Calculated properties

1. CoAl3O6 (space group R3, No. 146), ion: Al, by: vacancy, directions: 3: a search for hops corrected in HSE06 (with a learned potential, which alone relaxed some or all structures) (remark: here with no correction for the supercell's size) V_Al diffusion barrier E_mig for transport in all three directions at the HSE06 level 2.52 eV